Computed values

## MnRhP in #189
r2SCAN meta-GGA results
density: 7.78 g/cm³
energy above competing phases: 7 meV/atom
cohesive energy: 4.76 eV/atom
states at Fermi level: 0.27 per eV per atom

## YMn2Al3 in Cmmm
r2SCAN meta-GGA results
density: 4.35 g/cm³
energy above competing phases: 50 meV/atom
cohesive energy: 3.92 eV/atom
states at Fermi level: 0.51 per eV per atom

## Ni(CN)Cl in #64
r2SCAN meta-GGA results
density: 3.17 g/cm³
energy above competing phases: 281 meV/atom
cohesive energy: 4.71 eV/atom

## BaZn(CO3)F2 in #176, spin-paired calculation
r²SCAN+rVV10 results
density: 5.10 g/cm³
cohesive energy: 5.37 eV/atom

## LiSrSi3 in I4mm
r2SCAN meta-GGA results
density: 3.09 g/cm³
cohesive energy: 3.69 eV/atom
states at Fermi level: 0.20 per eV per atom

## InAlCl4 in #62
r²SCAN+rVV10 results
density: 2.78 g/cm³
energy above competing phases: -34 meV/atom
cohesive energy: 3.55 eV/atom

## LuFe2B2 in #139
r2SCAN meta-GGA results
density: 9.30 g/cm³
energy above competing phases: 44 meV/atom
cohesive energy: 5.63 eV/atom
states at Fermi level: 0.32 per eV per atom

## potassium tetrafluoroaluminate (KAlF4) in #127
r2SCAN meta-GGA results
density: 3.03 g/cm³
energy above competing phases: -4 meV/atom
cohesive energy: 4.97 eV/atom

## Mg2Cr(PO4)2 in #2
r²SCAN+U results
density: 3.00 g/cm³
energy above competing phases: 32 meV/atom

## Th2GeO6 in #142
r2SCAN meta-GGA results
density: 8.74 g/cm³
energy above competing phases: 21 meV/atom
cohesive energy: 7.03 eV/atom

## SrGe(PO4)2 in #12
r2SCAN meta-GGA results
density: 3.97 g/cm³
energy above competing phases: -23 meV/atom
cohesive energy: 5.48 eV/atom

## VCo5Ni2 in #47
r2SCAN meta-GGA results
density: 8.78 g/cm³
energy above competing phases: 50 meV/atom
cohesive energy: 4.74 eV/atom
states at Fermi level: 0.84 per eV per atom

## CsAgBr2 in Cmcm
r2SCAN meta-GGA results
density: 4.83 g/cm³
energy above competing phases: -12 meV/atom

## Na2BF3(BF4)2 in #1
r2SCAN meta-GGA results
density: 2.31 g/cm³
energy above competing phases: 19 meV/atom
cohesive energy: 5.01 eV/atom

## CeNb4Ru5 in #83
DFT (PBE) results
density: 10.02 g/cm³
energy above competing phases: 42 meV/atom
cohesive energy: 6.80 eV/atom
states at Fermi level: 1.32 per eV per atom

## HgAlCrF5 in #15
r²SCAN+U results
density: 4.58 g/cm³